Computed values

crystal & symmetry & system & functional & distance between In and its closest neighboring atom in the bulk [Å] & Löwdin atomic charge on In (bulk) [e] \\
\hline
W & No. 229 & In_W at the 1/2⟨111⟩ edge dislocation, 1/2⟨111⟩(110) slip system, dislocation line along ⟨112⟩, one defect every 7.7 Å along the dislocation & DFT (PBEsol) & 2.79 & -0.77 \\